Calculated properties

[PBEsol] TiTa₃Co₈ (space group P-4m2), biaxially strained by -2% in the (001) plane: total magnetic moment per atom = 0.2 μB per atom